DFT results

## TiSi3C4 in P-4m2, +1% biaxial strain in the (001) plane
LDA results
mean electron mass: 0.39 electron masses

## tetragonal B₂GaN₂P in #119
GGA-PBEsol results
remark: doubtful
mean electron mass: 0.40 electron masses